Formula	Method	Remark	Result
Σ5(210) grain boundary in Ir with substitutional Cl at the loose site	r²SCAN (VASP, on a learned potential's structure, cutoff ev: 450, mesh ang: 32)	-	segregation energy per point defect -2.29 eV
Al substituting for Si in plane 4 (site 1, 4 Si neighbors) at the a-Ti₀.₅₀Si₀.₅₀/Si interface, sample 14	r²SCAN (VASP, relaxed)	-	E_seg relative to the bulk -0.67 eV; change in electron Schottky barrier height 0.546 eV; volume expansion caused by the dopant -0.632 Å³
oxygen on Th(111)	r²SCAN (our DFT code, four layers)	-	O adsorption energy at 1/4 ML coverage -5.55 eV; perpendicular stretch frequency ν_⊥ of O adatoms at 1/4 ML 350 cm-1
insertion of SiH₂ into the H₃Si–SiH₃ bond	MP2 (PySCF, basis: jun-cc-pV(Q+d)Z)	-	energy change of the reaction -241.48 kJ/mol
Si/amorphous Ti₀.₅₀Si₀.₅₀ interface (sample 6) with Ga in place of Si at site 3 of layer 1 (neighboring atoms: 4 Ti and 2 Si)	HSE06 (VASP, unrelaxed, k points: 2)	-	E_seg relative to the bulk -1.08 eV; change in electron Schottky barrier height 0.09 eV
C for Ge in the film (site 1, with 3 Ge and 1 Si as neighbours) at a contact of amorphous Ti0.50(Si,Ge)0.50 on Si0.5Ge0.5, sample 17	r²SCAN (VASP, relaxed, k points: 4)	-	E_seg relative to the bulk 0.34 eV; change in electron Schottky barrier height -0.05 eV; volume expansion caused by the dopant -19.7 Å³
N-doped Rh Σ11(113) grain boundary (interstitial site 1, 2-fold cell)	r²SCAN (VASP, on a learned potential's structure, grain ang: 14, mesh ang: 32, relaxed ang: 10)	-	segregation energy per point defect -0.39 eV
(112̄2) GB in Ru interstitially doped with C at positions 2 and 3	r²SCAN (our DFT code, on a learned potential's structure, coarse mesh)	-	segregation energy per point defect -0.89 eV; interfacial energy of the grain boundary -0.42 J/m^2
atomic oxygen on a Rh monolayer on Ru/Rh(111)	r²SCAN (our DFT code)	-	O adsorption energy at 1/4 ML coverage -1.84 eV; differential E_ad of O (θ from 1/4 to 1/2 ML) -1.27 eV
a Σ11(332) grain boundary in Mo with S in hole 2	PET-MAD (a learned potential)	-	segregation energy per point defect -2.04 eV; excess volume per unit area 0.659 Å
P jump along Si(0)-Si(2+)-O in model A of the SiO₂/Si(001) interface (entry 9, with Si-Si bond length 2.36 Å and Si-O-Si bond angle 138°)	hybrid DFT (HSE06)	-	site energy difference (final site minus initial site) -0.430 eV
Ru(202̄1) GB with O_Ru at the compressed site	DFT (r2SCAN)	-	segregation energy per point defect -0.94 eV; interfacial energy of the grain boundary 0.38 J/m^2; excess volume per unit area 0.539 Å
atomic oxygen on a Tc monolayer on Ag/Tc(0001)	the mean of r²SCAN and BEEF-vdW	a layer is far from its own lattice	O adsorption energy at 1/4 ML coverage -3.87 eV; adsorption-induced work-function shift ΔΦ at θ = 1/4 ML -0.16 eV; energy of surface–subsurface layer interchange in the presence of chemisorbed O 0.55 eV atom⁻¹
Σ9(221) grain boundary in Co with C at interstitial sites 1 and 3	r²SCAN (our DFT code, mesh ang: 32)	-	segregation energy per point defect -0.53 eV; interfacial energy of the grain boundary 0.4 J/m^2
insertion of B(OH) into the H₃Si–SiH₂OH bond	ωB97M-V (PySCF)	-	energy change of the reaction -180.63 kJ/mol
+4.2%-strained Ir/Pd/Cu(111) surface (one Ir layer) with adsorbed oxygen	the mean of r²SCAN and BEEF-vdW	-	O adsorption energy at 1/4 ML coverage -2.02 eV; differential E_ad of O (θ from 1/4 to 1/2 ML) -1.30 eV; O adsorption energy (θ = 1/2 → 1 ML) 0.23 eV; adsorption-induced work-function shift ΔΦ at θ = 1/4 ML 0.27 eV; perpendicular stretch frequency ν_⊥ of O adatoms at 1/4 ML 551 cm-1; energy of surface–subsurface layer interchange in the presence of chemisorbed O 0.28 eV atom⁻¹